formula	system	functional	remark	result
dried amorphous SiO2, with strained, exposed Si and 1.4 free OH per nm²	C atom (bonded to 2 H and 2 C; C-C 1.52 to 1.54 Å) of intact adsorbed (benzene)(1,3-cyclohexadiene)ruthenium, coverage 0.69 per nm²	r²SCAN ΔSCF on r²SCAN+rVV10 geometries	not checked against measurements; one small patch, and a learned potential made the glass; the surface is metastable, as it has a lower form	core-level C 1s binding-energy shift (relative to C bonded to 2 H and 2 C in gaseous Ru(C6H6)(chd)) 1.10 eV; initial-state part of the C 1s shift (relative to C bonded to 2 H and 2 C in gaseous Ru(C6H6)(chd)) 1.79 eV; final-state (screening) part of the C 1s shift (relative to C bonded to 2 H and 2 C in gaseous Ru(C6H6)(chd)) -0.69 eV
hydroxylated α-Al2O3(0001) slab carrying 15.3 bridging OH groups per square nanometer of surface	C atom (in C4H10AlO; bonded to 2 H, O and C) of the adsorbed product of the step O-AlEt2* + H2O2 → O-AlEt(OEt)* + H2O (earlier: AlEt3 monomer binds at O-H and loses Et as C2H6), surface concentration Γ = 0.73 nm⁻²	r²SCAN ΔSCF on r²SCAN+rVV10 geometries	not checked against measurements; the product may have lower forms	C 1s XPS chemical shift vs. C bonded to 3 H and one C in gaseous triethylaluminium 0.15 eV; ΔEIS(C 1s) vs. C bonded to 3 H and C in gaseous AlEt3 0.89 eV; final-state part of the C 1s XPS binding-energy shift relative to C bonded to 3 H and C in isolated AlEt3 -0.74 eV
H-covered Ru(0001) (θ = 1 ML, fcc sites)	C atom (in a molecule with no bond to the surface; bonded to 3 H and Si; one of 3 alike) of intact adsorbed SiMe3(NEt2), surface concentration Γ = 0.99 nm⁻²	PBEsol ΔSCF on r²SCAN+rVV10 geometries	not checked against measurements; at best metastable, as a reacted form is lower; the hole is probably overscreened in this small cell; a charge-transfer final state, so the main line may lie higher	core-level C 1s binding-energy shift (relative to C bonded to 3 H and Si in gaseous SiMe3(NEt2), after adding the adsorbate-free surface's work function) -0.15 eV
monoclinic HfO2 (-111) surface after fluorination (18.3 × 10¹⁴ F atoms/cm²)	C atom (bonded to 3 H and N; one of 2 alike) of intact adsorbed HNMe2, surface concentration Γ = 0.76 nm⁻²	HSE06 ΔSCF on r²SCAN+rVV10 geometries	not checked against measurements; the surface is metastable, as it has a lower form; a bond of the surface opens	C 1s BE shift from C bonded to 3 H and N in gas-phase Me2NH 0.26 eV
hydroxylated wurtzite ZnO(0001), with 5.6 bridging OH per nm²	C atom (in C3H9Si; bonded to 3 H and Si; one of 3 alike) of reacted SiHMe3 (split into C3H9Si (on O) and H (on Zn)), coverage 0.92 per nm²	HSE06 ΔSCF on r²SCAN+rVV10 geometries	not checked against measurements; the slab has an unscreened polarization field; other products may be lower	core-level C 1s binding-energy shift (relative to C bonded to 3 H and Si in gaseous SiHMe3) -2.72 eV
(0001) face of beta-Si3N4 bearing 6.0 NH2 and 6.0 NH species per square nanometre	C atom (in a molecule with no bond to the surface; bonded to H, 2 C and Hf; one of 5 alike) of intact adsorbed HfCp(NMe2)3, surface concentration Γ = 0.67 nm⁻²	PBEsol ΔSCF on r²SCAN+rVV10 geometries	not checked against measurements	C 1s ΔBE relative to C bound to H, 2 C and Hf in gaseous CpHf[N(CH3)2]3 -0.80 eV